{"formula": "CaScBi", "sg": "I4/mmm, tetragonal", "xc": "r2SCAN+rVV10", "remark": "the magnetic order is undecided", "net magnetic moment [μB/atom]": 0.26}
{"formula": "Ba8ZnSn7O16", "sg": "Cm", "xc": "r2SCANh", "calculated band gap [eV]": 2.04}
{"formula": "Ca6RuO7(OH)", "sg": "I4mm, tetragonal", "xc": "r2SCAN", "density [g/cm³]": 3.70, "cohesive energy [eV/atom]": 5.37}
{"formula": "AuCu3-type ScPd3", "xc": "r2SCAN with the RPA's correction", "mean energy of a set of vacancies with the RPA's correction [eV]": 1.97}
{"formula": "PdW23N48", "sg": "C222, orthorhombic", "xc": "r2SCAN", "density [g/cm³]": 5.59, "energy above competing phases [meV/atom]": 280, "cohesive energy [eV/atom]": 5.97}
{"formula": "orthorhombic NaTaO3", "sg": "Pnma", "xc": "HSE06", "calculated least direct gap [eV]": 4.17, "calculated band gap with spin-orbit coupling [eV]": 4.06, "density [g/cm³]": 7.12, "energy above competing phases [meV/atom]": -51, "experiment": "band gap = 4.1 eV (orthorhombic, direct), band gap = 4.0 eV (perovskite, powder, solid-state synthesis at 850 °C), density = 7.127 g/cm³ (single crystal)"}
{"formula": "gallium sesquiselenide", "sg": "R-3m, rhombohedral", "xc": "r2SCAN+D4", "density [g/cm³]": 5.73, "energy above competing phases [meV/atom]": 169}
{"formula": "Mg2NiIr5B2", "sg": "P4/mbm, tetragonal", "xc": "r2SCAN", "remark": "the magnetic order is undecided", "largest atomic moment [μB]": 0.83, "magnetisation [T]": 0.00, "size of the spin polarisation at Fermi level [%]": 0.00, "lead of parallel spins over the best other order [meV per magnetic atom]": -1}
{"formula": "SnGeTe3", "sg": "P-31m", "case": "neutral Sn vacancy, Sn-rich", "xc": "r2SCAN", "formation energy [eV]": 1.41}
{"formula": "Dy5Hf3N8", "sg": "R-3m, rhombohedral", "xc": "r2SCAN", "bulk modulus [GPa]": 215}
{"formula": "Li2WO3(TeO3)", "sg": "P2_1/c, monoclinic", "xc": "r2SCAN+rVV10", "net magnetic moment [μB/atom]": 0.00}
{"formula": "NiBe2", "sg": "Fddd, orthorhombic", "xc": "r2SCAN", "bulk modulus [GPa]": 171}
{"formula": "LaScPt2Ge2", "sg": "P-3m1, trigonal", "xc": "r2SCAN", "net magnetic moment [μB/atom]": 0.00}
{"formula": "Mg7NiO8", "sg": "Fm-3m, cubic", "xc": "r2SCAN", "volume [Å³/atom]": 9.2}
{"formula": "HfTi2O(100)", "sg": "Cmmm, orthorhombic", "xc": "r2SCAN+rVV10", "work function [eV]": 4.09}
{"formula": "Ag2MgMnO4", "sg": "P2/m", "xc": "r2SCAN+U", "net magnetic moment [μB/atom]": 0.00}
{"formula": "Ni3InN(211)", "sg": "Pm-3m, cubic", "case": "spin-unpolarized", "xc": "r2SCAN", "surface energy [J/m2]": 1.51}
{"formula": "Sr15BiGe16O48", "sg": "I4mm, tetragonal", "xc": "r2SCAN", "density [g/cm³]": 6.45, "energy above competing phases [meV/atom]": 91, "cohesive energy [eV/atom]": 5.22, "states at Fermi level [per eV per atom]": 0.02}
{"formula": "K2MnSe2", "sg": "Ibam, orthorhombic", "xc": "r2SCAN", "remark": "another defect is cheaper", "energy of the cheapest swap of two unlike atoms [eV]": 2.48}
{"formula": "NaAsS2", "sg": "P2_1/c, monoclinic", "xc": "r2SCAN", "formation energy [eV/atom]": -0.72}
{"formula": "HfCrGe", "sg": "P-62m, hexagonal", "xc": "r2SCAN", "mean energy of a set of vacancies [eV]": 2.04}
{"formula": "HfNb3C4", "sg": "Cmmm, orthorhombic", "xc": "r2SCAN", "net magnetic moment [μB/atom]": 0.00}
{"formula": "Bi8Se3", "sg": "R-3m", "case": "neutral Bi vacancy", "xc": "r2SCAN+rVV10", "change of the net moment by a vacancy [μB]": 0.00}
{"formula": "half-Heusler YPdSb", "xc": "r2SCAN", "net magnetic moment [μB/atom]": 0.00}
{"formula": "RbMn4O8", "sg": "C2/m", "xc": "r2SCAN", "bulk modulus [GPa]": 157}
{"formula": "YSc3O6", "sg": "P2_1/m, monoclinic", "case": "N_{O}", "xc": "r2SCAN, against HSE06's band edges", "defect's donor level, below the conduction-band bottom [eV]": 2.67, "defect's acceptor level, above the valence-band top [eV]": 1.87, "defect's deepest level, from the nearer band edge [eV]": 1.87}
{"formula": "NdScSb", "sg": "I4/mmm, tetragonal", "xc": "r2SCAN+rVV10", "volume [Å³/atom]": 27.2}
{"formula": "Pd6CuTe(111)", "sg": "Fm-3m, cubic", "xc": "r2SCAN", "surface energy [J/m2]": 1.10}
{"formula": "CaFe2Si2", "sg": "I4/mmm, tetragonal", "xc": "r2SCAN", "bulk modulus [GPa]": 93}
{"formula": "Ag2CdSiSeS3", "sg": "Pmn21", "xc": "r2SCAN+rVV10", "formation energy [eV/atom]": -0.52}
{"formula": "TaCo2Al5", "sg": "I4/mmm", "xc": "the RPA on formation and cohesion (on r2SCAN's orbitals)", "cohesive energy by the RPA [eV per atom]": 4.50}
{"formula": "BiIn3S4", "sg": "Cc", "case": "interstitial F", "xc": "the study of a defect (r2SCAN+rVV10, against HSE06's band edges)", "defect's formation energy in mid-gap, under the growth that favours it [eV]": -0.09, "interstitial's formation energy in mid-gap, from its element [eV]": -3.75}